HSE run on interfacial O vacancy in the SiO₂/Si(001) model 2, site in the amorphous SiO₂ film, 2.5 Å off interface 1, CN = 2 (Si) (remark: one site in one model; shallow levels aren't counted) finished: equilibrium charge state for any Fermi level position in the Si gap = 0.00 e